## clean Ru(0001), reaction [C2H3O2]* + HfCl4 → Cl* + [C2H3O2]HfCl3* at a full inhibitor layer of acetic acid (bound by AcOH → C2H3O2* + ½ H2; 7.6 per nm²), 1.57 nm² supercell, gas pressure 10 Pa
transition-state theory on rev-vdW-DF2//r2SCAN+rVV10 results
remark: not checked against measurements; a chelated product may be lower; a product has no bond to the surface, and might desorb; with estimated vibrations
log10 of the net rate per site in s⁻¹, ignoring competing reactions (150 °C): -17.1
log10 of the net rate per site in s⁻¹, ignoring competing reactions (250 °C): -14.0
log10 of the net rate per site in s⁻¹, ignoring competing reactions (350 °C): -11.8

## Mg₂Au (space group Pnma), relaxed using the r2SCAN functional, b the shortest axis and c the longest
PBEsol results
product ρλ of resistivity and mean free path (constant mean free path, along a): 12.0 ×10⁻¹⁶ Ω m²
product ρλ of resistivity and mean free path (constant mean free path, along b): 10.0 ×10⁻¹⁶ Ω m²
product ρλ of resistivity and mean free path (constant mean free path, along c): 10.2 ×10⁻¹⁶ Ω m²
product ρλ of resistivity and mean free path (constant mean free path, from the conductivity's mean over directions): 10.7 ×10⁻¹⁶ Ω m²

## gas-phase dissociative electron attachment e⁻ + ZnMe2(NCMe) → ZnMe(NCMe)⁻ (as loosely held pieces) + CH3, NCMe: acetonitrile
B2GP-PLYP-D3(BJ)//ωB97X-D3(BJ) results
remark: not checked against measurements
thermochemical threshold energy at 0 K: 2.05 eV

## reaction ScHCl₂(g) → ScCl₂(g) + H(g)
ωB97M-V//ωB97X-D3(BJ) results
remark: not checked against measurements
bond dissociation energy at 0 K: 2.97 eV

## Mo₃Al (space group Pm3̄n), Moᵢ center
r2SCAN + transition-state theory with r2SCAN vibrations results
remark: this method missed its lab check on diffusion in compounds
log10 of the defect's own diffusion coefficient in cm²/s at 300 °C: -6.0

## monoclinic gallium oxide, Nᵢ center, defect charge +1, total spin 1, approximate point group Cs
PBEsol on HSE06 geometries results
net spin on all the Ga atoms: 0.12 electrons
net spin on all the N atoms: 0.99 electrons
net spin on all the O atoms: 0.89 electrons

## gaseous La(OMe)3, name: trimethoxolanthanum
ωB97X-D3(BJ) results
zero-point energy: 3.322 eV

## β-Si₃N₄(0001) with mixed OH/NH termination (6.0 and 6.0 groups per nm², respectively), reaction O-H* + Mo(NMe2)4 → O-Mo(NMe2)3* + HNMe2 (Mo(NMe2)4 = tetrakis(dimethylamido)molybdenum), 1.50 nm² supercell, gas pressure 10 Pa
transition-state theory on ωB97M-V//r2SCAN+rVV10 results
remark: r2SCAN+rVV10 missed its lab check on sticking probabilities; from a constrained structure, not a true saddle; the slab has a lower form; with estimated vibrations
Arrhenius activation energy of the reaction from the adsorbed state (250 °C): 0.49 eV
log10 of the rate constant of the reaction from the adsorbed state in s⁻¹ (250 °C): 5.2
log10 of the reaction probability per collision (250 °C): -5.0